Simulation summary

[transition-state theory on optB88-vdW//r2SCAN+rVV10 (no better than guessing on published processes)] bare Mo(110) vs. amorphous Si3N4, NH2 and NH densities 4.3 and 4.3 nm⁻², initial uptake of Mo(CO)6 after the inhibitor C6H6 (100 Pa; a full layer wherever it stays), precursor at 10 Pa (remark: r2SCAN+rVV10 missed its lab check on sticking probabilities; first steps on ideal surfaces, not a film's selectivity; one patch of a glass that a learned potential made; the slab has a lower form; this approach missed its lab check on selectivity; uptake on Mo(110) is rough): log10 of the Mo(110)/Si3N4 uptake rate ratio at 150 °C = 3.6, log10 of the Mo(110)/Si3N4 uptake rate ratio at 250 °C = 2.6, log10 of the Mo(110)/Si3N4 uptake rate ratio at 350 °C = 2.0